Q: What does HSE06 on r2SCAN+rVV10 geometries give for wurtzite Al0.67Sc0.33N with substitutional Zn (4.17% of cations) and substitutional O (4.17% of anions) (0 GPa, one Al30Sc16Zn2N46O2 quasirandom supercell, lowest of the unconstrained ferroelectric switching paths found, 48 formula units)?
A: The calculated electronic band gap (at the transition state) is 4.08 eV.